Computed values

Task: estimate the r2SCAN result for YRhSi (Pnma) (r2SCAN structure, axes b < a < c).
Answer: mean Fermi velocity 3.98 ×10⁵ m/s

Task: estimate the PBE0-D3(BJ)//ωB97X-D3(BJ) result for the gas-phase dissociative electron attachment e⁻ + InCl2(NiPr2) → InCl2⁻ + NiPr2 (remark: not checked against measurements).
Answer: thermochemical threshold energy at 0 K -0.94 eV

Q: What does r²SCAN-D4/SMD//B3LYP-D4 give for HF attack on a SiH(GeH3)(OH)-GeH3 cluster representing SiGe with Si–Ge bond rupture in aqueous medium (3 extra explicit H2O, [etchant] = 1 M, associative pathway) (remark: this method missed its lab check; ωB97M-V's barriers for Ge and SiGe are far above those from measured etch rates)?
A: The Gibbs energy barrier at 25 °C (largest rise from the reactants or any minimum reached first) is 66.6 kJ/mol and the log10 of the Eyring rate per bond in s⁻¹ (25 °C, 1 mol/L of etchant) is 1.1.

Task: estimate the HSE06 result for an O vacancy holding one H (charge 0; as H on metal; the missing O was bonded to 1 In and 3 Ga; nearest metals Ga at 1.8 Å, Ga at 2.0 Å, Ga at 2.4 Å, In at 2.5 Å and Ga at 3.3 Å) in In-Ga-Zn oxide (amorphous, 1:4:1 metal atomic ratio) (remark: not checked against measurements; a learned potential made the glass).
Answer: energy relative to the mean of the two neighbouring charge states (positive if this form is never stable) 1.08 eV

Q: What does r²SCAN on r²SCAN+rVV10 geometries give for 2H-phase WSe2 (P63/mmc) with 6.25% substitution of P for Se (dopant density 2.0×10²¹ cm⁻³) (layered bulk, neutral dopants in a periodic supercell, undoped r2SCAN+rVV10 lattice parameters, without SOC) (remark: not checked against measurements)?
A: The Fermi level below the valence band edge (undoped host with as many holes in rigid bands) is 0.456 eV and the density of states at the Fermi level (undoped host with as many holes in rigid bands) is 1.2e+22 per eV per cm³.

Task: estimate the PBEsol result for a P dopant on an Al site (PAl) in CsCl-type ruthenium monoaluminide (remark: not checked against measurements).
Answer: relaxation volume -3.1 Å³, slope of the formation energy with tensile biaxial strain in the (001) plane 45 meV/% and slope of the formation energy with tensile strain under uniaxial stress along [100] 15 meV/%

Task: estimate the HSE06 result for Ti substituting for Ga, with H added, near the a-Al2O3/a-InGaZnO4 interface (within non-crystalline InGaZnO4, 2.2 Å from interface no. 1) (remark: one site in one model).
Answer: net spin moment (charge state +2) 0.00 μB

Task: estimate the r²SCAN on r²SCAN+rVV10 geometries result for a surface Si atom (bonded to Cl, 2 Si and Ge; 2.1 Å below the surface's top heavy atom) of Cl-terminated Si0.5Ge0.5(100)-(2×1) (one Cl per dimer atom) (remark: one random arrangement of the alloy).
Answer: Bader charge of Si (ground state) 0.81 e and Bader charge of Si (with the core hole, counting its charge) -0.29 e

Q: What does PBE0-D3(BJ)//ωB97X-D3(BJ) give for the gas-phase dissociative ionization e⁻ + Mo(CO)(CNMe) → Mo(CO)⁺ + CNMe + 2 e⁻ (CNMe: methyl isocyanide) (remark: not checked against measurements; a ground state's spin is unsure)?
A: The thermochemical threshold energy at 0 K is 8.32 eV.

Q: What does ωB97M-V//ωB97X-D3(BJ) give for the gas-phase dissociative ionization e⁻ + ReO2F → ReO2 + F⁺ + 2 e⁻ (remark: not checked against measurements)?
A: The thermochemical threshold energy at 0 K is 23.49 eV.

Q: What does r²SCAN + T-matrix and Boltzmann transport give for interstitial Ta (Ta_i) in wurtzite aluminium nitride (P6_3mc) (defect charge +5, concentration 1e20 cm⁻³, carrier-phonon scattering not included) (remark: this method missed its lab check on dopants that give free carriers; the defect's scattering is probably a little low)?
A: The mean phonon-defect scattering rate from the force-constant change alone (2 THz) is 0.86 ns⁻¹, the mean phonon-defect scattering rate from the force-constant change alone (3 THz) is 7.2 ns⁻¹, the mean phonon-defect scattering rate from the force-constant change alone (4 THz) is 63 ns⁻¹, the mean phonon-defect scattering rate from the force-constant change alone (6 THz) is 160 ns⁻¹, the mean phonon-defect scattering rate from the force-constant change alone (8 THz) is 270 ns⁻¹ and the mean phonon-defect scattering rate from the force-constant change alone (12 THz) is 410 ns⁻¹.

Task: estimate the rev-vdW-DF2 result for an ordered monolayer of the phosphonic acid C4H11O3P (R-PO(OH)2 → RPO3H* + ½ H2, R = butyl) on bare W(110) (4.72 molecules per nm², 1 per cell) (remark: this kind of calculation missed its lab check; such changes were mostly too negative).
Answer: change in work function on coating -3.17 eV